According to rev-vdW-DF2//r²SCAN+rVV10, RuO4 adsorbed on a full inhibitor layer of octylphosphonic acid (bound by OctPO3H2 + OH* → PC8H18O3* + H2O; 4.1 per nm²), less one molecule per cell, on amorphous SiO₂ with 4.1 OH/nm² (1.45 nm² of surface per supercell) (remark: not checked against measurements; one patch of a glass that a learned potential made; the reference layer relaxed to a lower form; the slab has a lower form) has a molecular ΔE_ads (negative for binding) of -0.48 eV.